Q: What does DD-PBE0 on HSE06 geometries give for the Ga$_\text{Al}$-Zn$_\text{Al}$ complex in aluminum nitride (charge +1, spin 1, about Cs symmetry, nucleus: Al with 4 N at 1.87 to 1.91 Å, 1.91 Å from the atom with the most spin)?
A: The quadrupole coupling eQVzz/h of ²⁷Al is 4.43 MHz and the net spin on the atom (in its Voronoi cell) is -0.002 electrons.

Task: estimate the DFT-HSE06 result for Na$_\text{Al}$ in alpha-alumina (charge -1, spin 1/2, about C1 symmetry, nucleus: Al with 6 O at 1.84 to 2.01 Å, 1.87 Å from the atom with the most spin).
Answer: quadrupole coupling eQVzz/h of ²⁷Al -2.09 MHz, field-gradient asymmetry η 0.49, net spin on the atom (in its Voronoi cell) -0.004 electrons, net s spin on the atom (in its PAW sphere) -0.002 electrons, net p spin on the atom (in its PAW sphere) -0.004 electrons and net d spin on the atom (in its PAW sphere) -0.001 electrons